W dopant on the Si sublattice at the C-core Lomer dislocation (pure edge) in SiC (silicon carbide) (F-43m) (Burgers vector 1/2⟨110⟩, line along ⟨110⟩, glide plane (001), core structure: 5/7 ring, one defect per 12.3 Å of line) was studied in r2SCAN meta-GGA (remark: this method missed its lab check in Si; may be much too strong, as the cell's other dislocations add to the shear; the crystal between the cell's cores is strongly sheared), where its E_b to the dislocation (q = +1, E_b > 0 attractive) equals 1.13 eV, its E_b to the dislocation (q = +2, E_b > 0 attractive) equals 0.81 eV and its E_b to the dislocation (q = 0, E_b > 0 attractive) equals 1.69 eV.